HSE06 hybrid DFT run on wurtzite aluminium nitride, vanadium incorporated on the aluminum sublattice, charge 0, spin 1, about C3v symmetry, nucleus: Al with 4 N at 1.88 to 1.90 Å, 3.12 Å from the atom with the most spin, mean of 3 alike (remark: the isotropic part lacks core polarization) finished: principal ²⁷Al hyperfine coupling of smallest magnitude = 3.31 MHz, intermediate-magnitude principal value of the ²⁷Al hyperfine tensor = 3.68 MHz, aluminum-27 A-tensor principal value with the largest magnitude = 5.34 MHz
r2SCAN meta-GGA run on Cu_Al at the RuAl(110)//Ti(0001) CSL interface, on the most compressed Al site, 1 solute/1.26 nm², 10:18 surface cells, twisted by 5.3°, Ti strained by -2.2% and -4.2% in plane (remark: not checked against measurements; an idealized interface, with no sites tried inside the Ti; a lower structure may exist; a lower, rearranged form isn't counted) finished: solute segregation energy, referenced to a substitutional site in bulk RuAl (negative values favour segregation) = -0.09 eV
GGA-PBEsol run on cobalt metal (#194), freestanding 1.84-nm-thick (11-20)-oriented thin film, 15-monolayer film, J ∥ [1-100], 300 K (remark: not checked against measurements; a lower magnetic state may have been missed) finished: conductance per unit width in the ballistic limit (Fermi energy shifted by -0.2 eV) = 19.4 G₀/nm, conductance per unit width in the ballistic limit (Fermi energy shifted by -0.1 eV) = 19.0 G₀/nm, conductance per unit width in the ballistic limit (Fermi energy shifted by +0.1 eV) = 18.8 G₀/nm, conductance per unit width in the ballistic limit (Fermi energy shifted by +0.2 eV) = 19.3 G₀/nm
r2SCAN+rVV10//rev-vdW-DF2 run on CH₃CH₂I* decomposition to CH₃CHI* and H* on the (110) face of molybdenum carrying 2.3 acetylacetonate groups per square nanometer, 1.75 nm² cell, acac: acetylacetonate (remark: the same calculation in rev-vdW-DF2 missed its lab check on clean surfaces' barriers; the layer has a lower arrangement that the search missed; the clean surface's value is doubtful; the clean surface's cell may differ in width) finished: ETS(covered) − ETS(clean), both relative to the gas phase = 1.13 eV
PBEsol ΔSCF on r2SCAN+rVV10 geometries run on amorphous Ta₂O₅ with 4.7 OH groups/nm², surface O atom (bonded to 2 Ta; 1.9 Å below the adsorbate-free surface's top heavy atom) beside the adsorbed product of the step O-H* + TaCl5 → O-TaCl4* + HCl, surface concentration Γ = 0.79 nm⁻² (remark: its lab check passed, but had no case like this; one small patch, and a learned potential made the glass; the surface is metastable, as it has a lower form; the product may have lower forms) finished: O 1s binding energy (referenced to the vacuum level of the adsorbate-free surface, calibrated to one measured line) = 534.75 eV, oxygen 1s core-electron binding energy shift (ΔCEBE) from the same level in the substrate = -0.59 eV
r2SCAN meta-GGA run on amorphous In-Ga-Zn-O (In:Ga:Zn = 3:1:1), O atom (neighbours In at 2.04 Å (which has 5 O), In at 2.08 Å (5 O), In at 2.11 Å (5 O); 2.85 Å from the defect) at an O vacancy with one H 3.6 Å away (charge -1; as H on metal; the missing O was bonded to 2 In and 1 Zn; the metals nearest to the vacant site are In at 1.6 Å, In at 2.1 Å, In at 2.2 Å, Zn at 2.6 Å and Zn at 3.1 Å) (remark: not checked against measurements; a learned potential made the glass; it may ionize in a larger cell; metals trap two of the electrons, and in HSE06 such forms are almost never as stable as charge +1; without the cell's charged background, about 0.2 eV higher per unit of positive charge; with the core hole its sign may differ) finished: initial-state O 1s binding energy relative to the average for oxygen in the defect-free film = -0.15 eV, initial-state O 1s core-level binding energy shift relative to the same atom in the defect-free structure = -0.35 eV
PBEsol on HSE06 geometries run on rutile stannic oxide (#136), yttrium incorporated on the tin sublattice, charge +1, spin 1, about C2v symmetry, nucleus: Sn with 6 O at 2.04 to 2.08 Å, 4.76 Å from the atom with the most spin, mean of 4 alike (remark: not a gapped ground state in this method) finished: spin density integrated over the atom's Voronoi cell = -0.001 electrons
HSE06 on r2SCAN+rVV10 geometries run on zinc blende AlN with Mg on 25% of the cation sites and Hf on 25% of the cation sites, stress-free, one quasi-random Al24Mg12Hf12N48 cell (remark: not checked against measurements) finished: VBO vs. wurtzite phase, anion-site alignment = -0.31 eV, ΔEc relative to wurtzite (anion-aligned) = -0.88 eV
HISS run on monoclinic hafnium dioxide, complex of sulfur incorporated on the oxygen sublattice and an oxygen vacancy defect, at O sites with 3 Hf neighbors (average 2.08 Å) and 3 Hf neighbors (average 2.08 Å), spin moment 0 μB in the 0 charge state and 1 μB in the -1 charge state, with the 0 charge state in a metastable structure (remark: one charge is never the lowest (negative U); such values missed their lab check) finished: relaxation energy in charge state 0, from the equilibrium geometry of charge state -1 = 0.95 eV, S (q = 0, from the q = -1 geometry) = 30, ħΩ (charge 0, 0/-1 configuration coordinate) = 25 meV, relaxation energy in charge state -1, from the equilibrium geometry of charge state 0 = 0.84 eV, S (q = -1, from the q = 0 geometry) = 26, ħΩ (charge -1, 0/-1 configuration coordinate) = 25 meV
PBEsol on HSE06 geometries run on cubic gallium(III) arsenide, complex of an arsenic-on-gallium antisite and a gallium vacancy defect, charge 0, spin 1/2, about C1 symmetry, nucleus: As with 4 Ga at 2.45 to 2.47 Å, 4.05 Å from the atom with the most spin (remark: probably depends on the cell's size) finished: spin density integrated over the atom's Voronoi cell = 0.036 electrons
optB88-vdW//rev-vdW-DF2 run on Si₃H₈* → SiH₃SiH₂SiH₂* + H* on Co/Si-terminated CoSi(100) with 4.3 preadsorbed PF₃ per nm², surface cell area 1.17 nm² (remark: the same calculation in rev-vdW-DF2 missed its lab check on clean surfaces' barriers; the clean surface's value is doubtful) finished: ETS(covered) − ETS(clean), both relative to the gas phase = 1.86 eV
G0W0@ωB97X-D3(BJ)//ωB97X-D3(BJ) run on gaseous Ru(EtCp)(CO), name: carbonyl(ethylcyclopentadienyl)ruthenium (remark: not checked against measurements) finished: binding energy of occupied level 7 counted down from the HOMO, degenerate levels counted once = 9.5 eV, binding energy of occupied level 8 counted down from the HOMO, degenerate levels counted once = 10.2 eV, binding energy of occupied level 9 counted down from the HOMO, degenerate levels counted once = 12.4 eV, binding energy of occupied level 10 counted down from the HOMO, degenerate levels counted once = 13.3 eV, binding energy of occupied level 11 counted down from the HOMO, degenerate levels counted once = 13.7 eV, binding energy of occupied level 12 counted down from the HOMO, degenerate levels counted once = 14.1 eV